optPBE-vdW gives GaAl3Mg2O8 (R-3m) (remark: doubtful: it includes the strain energy of another functional's geometry) an E_form of -3.01 eV/atom. r2SCAN+SOC gives Pt2Mo2NbSi6 (Cm) (remark: doubtful: it includes the strain energy of another functional's geometry) an E_form of -0.32 eV/atom. Measurements on Nb2C (phase not stated) find a formation enthalpy of -186.3 kJ/mol, or -0.6436 eV/atom (298 K). r2SCAN meta-GGA predicts that Nb2C (Pnma) has an E_form of -0.64 eV/atom. MS0 gives AuNbS3 (P21/m) (remark: doubtful: it includes the strain energy of another functional's geometry) an E_form of -0.60 eV/atom.